First-principles data

| Crystal | Symmetry | Functional | Result | observed |
|---|---|---|---|---|
| LiAg₂Cd | Fm3̄m, no. 225 | MACE-MPA-0 (machine-learned potential) | G_H 10.62 GPa; E_Hill 29.75 GPa; elastic stiffness c11 50.74 GPa; elastic stiffness c12 49.55 GPa; elastic stiffness c44 32.59 GPa; VRH Poisson's ratio 0.401 | - |
| boron monophosphide | P6₃/mmc, no. 194 | r2SCAN+rVV10 | G_H 49.65 GPa; E_Hill 121.5 GPa; elastic stiffness c11 420.6 GPa; elastic stiffness c12 112.6 GPa; elastic stiffness c13 -0.86 GPa; elastic stiffness c33 27.99 GPa | BP (F-43m): shear modulus = 136 GPa, Young's modulus = 324 GPa |